LAK on r2SCAN geometries gives an O atom (bonded to 2 In and 2 Ga; 2.80 Å from the defect) at an O vacancy holding one H (charge -1; as H on metal; the missing O was bonded to 2 Ga and 1 Zn; nearest metals In at 2.0 Å, In at 2.1 Å, In at 2.4 Å, Ga at 2.8 Å and Ga at 3.5 Å) in glassy InGaZnO₄ (remark: such values missed their lab check; a learned potential made the glass; it may ionize in a larger cell; metals trap two of the electrons, and in HSE06 such forms are almost never as stable as charge +1) an oxygen-17 quadrupolar coupling C_Q of -2.01 MHz.